When an unsupported 8-cation-layer (011) slab cleaved from ferroelectric o-HfO2 (Pca21) (c-axis polarization, substitution of 2 Cl for one O on both sides of the slab (1 per side, cell area 37 Å²)) is calculated with r2SCAN+rVV10 (remark: not checked against measurements; it may have no barrier to the lower form; only metastable), the effective coordination number CN_eff for cation plane 1, starting from the surface with positive polarization charge is 5.7, the effective coordination number CN_eff for cation plane 2, starting from the surface with positive polarization charge is 6.8, the effective coordination number CN_eff for cation plane 3, starting from the surface with positive polarization charge is 6.4, the effective coordination number CN_eff for cation plane 4, starting from the surface with positive polarization charge is 6.4, the effective coordination number CN_eff for cation plane 5, starting from the surface with positive polarization charge is 6.4 and the effective coordination number CN_eff for cation plane 6, starting from the surface with positive polarization charge is 6.3.